hydroxylated α-Al$_{2}$O$_{3}$(0001) (15.3 bridging OH per nm²) with adsorbed GaCl$_{3}$, molecular adsorption, coverage 0.73 nm⁻²; r2SCAN+rVV10; adsorption-induced deformation energy of the surface 0.74 eV; energy cost of distorting the adsorbate from its free geometry to its adsorbed geometry 0.84 eV; adsorbate-slab interaction energy, excluding deformation energies -3.72 eV; nonlocal vdW term of the adsorption energy -0.39 eV; adsorption ΔZPE 0.03 eV; top harmonic vibrational wavenumber of the adsorbate 389 cm^-1
AlCl3 adsorbed on Si(100)-(2×1), with one F on each dimer atom, coverage 0.85 per nm², intact; r2SCAN+rVV10 (remark: at best metastable, as a reacted form is lower in r2SCAN+rVV10); adsorption-induced deformation energy of the surface 0.34 eV; energy cost of distorting the adsorbate from its free geometry to its adsorbed geometry 0.24 eV; adsorbate-slab interaction energy, excluding deformation energies -1.62 eV; nonlocal vdW term of the adsorption energy -0.40 eV; adsorption ΔZPE 0.03 eV; top harmonic vibrational wavenumber of the adsorbate 613 cm^-1
SiH3(NMe2) adsorbed on hydroxylated hexagonal La2O3(0001), with 10.0 OH per nm², molecular adsorption, coverage 0.83 nm⁻²; r2SCAN+rVV10 (remark: one of several forms of this termination; the surface is metastable, as it has a lower form); adsorption-induced deformation energy of the surface 0.60 eV; energy cost of distorting the adsorbate from its free geometry to its adsorbed geometry 1.82 eV; adsorbate-slab interaction energy, excluding deformation energies -3.39 eV; nonlocal vdW term of the adsorption energy -0.37 eV
acetic acid adsorbed on Ge(100)-(2×1), with one OH and one H on each dimer, and every OH on the same side of the row, coverage 0.78 per nm², intact; r2SCAN+rVV10; adsorption-induced deformation energy of the surface 0.11 eV; energy cost of distorting the adsorbate from its free geometry to its adsorbed geometry 0.10 eV; adsorbate-slab interaction energy, excluding deformation energies -1.12 eV; nonlocal vdW term of the adsorption energy -0.20 eV